DFT results

Calculations on rhombohedral Li4AgCuSb2 (R3m, no. 160) with PBEsol (remark: doubtful) yield an electron effective mass m* of 0.06 mₑ.